First-principles data

DFT (PBE) gives monoclinic ordered Cs2Te0.5Se2.5 (space group Cm) an average nearest-neighbor distance for tellurium atoms of 2.586 Å and an average nearest-neighbor distance for selenium atoms of 2.481 Å.